Simulation summary

| compound | space group | theory | result |
|---|---|---|---|
| ZrTiSi4 | No. 38 | r2SCAN | elastic constant (C44) 116 GPa; elastic constant (C55) 120 GPa; elastic constant (C66) 132 GPa |
| GeSbF5 | No. 1 | r2SCAN+rVV10 | elastic constant (C45) -0.4 GPa; elastic constant (C46) 1.0 GPa; elastic constant (C56) 1.5 GPa |
| Ba3OTe2 | Pnma | r2SCAN+rVV10 | elastic constant (C11) 44.6 GPa; elastic constant (C12) 26.3 GPa; elastic constant (C13) 19.0 GPa; elastic constant (C22) 59.2 GPa; elastic constant (C23) 19.8 GPa; elastic constant (C33) 55.0 GPa |
| C5H7AgO2 | P21/c | r2SCAN+rVV10 | elastic constant (C44) 8.6 GPa; elastic constant (C55) 6.6 GPa; elastic constant (C66) 9.6 GPa; elastic constant (C15) 3.3 GPa; elastic constant (C25) -1.5 GPa; elastic constant (C35) 4.7 GPa |
| SrMg4Sn2 | No. 136 | r2SCAN | elastic constant (C11) 73.9 GPa; elastic constant (C12) 25.3 GPa; elastic constant (C13) 21.6 GPa; elastic constant (C33) 97.4 GPa; elastic constant (C44) 25.5 GPa; elastic constant (C66) 16.0 GPa |
| ZrNi2Zn3 | No. 191 | r2SCAN | elastic constant (C11) 233 GPa; elastic constant (C12) 111 GPa; elastic constant (C13) 96.9 GPa; elastic constant (C33) 260 GPa; elastic constant (C44) 68.7 GPa |
| Ba2Pd5Ga4 | No. 69 | r2SCAN | elastic constant (C11) 135 GPa; elastic constant (C12) 54.8 GPa; elastic constant (C13) 77.5 GPa; elastic constant (C22) 78.6 GPa; elastic constant (C23) 69.3 GPa; elastic constant (C33) 130 GPa |
| double perovskite Sr2ScNbO6 | No. 14 | r2SCAN | elastic constant (C11) 277 GPa; elastic constant (C12) 109 GPa; elastic constant (C13) 112 GPa; elastic constant (C22) 277 GPa; elastic constant (C23) 90.6 GPa; elastic constant (C33) 284 GPa |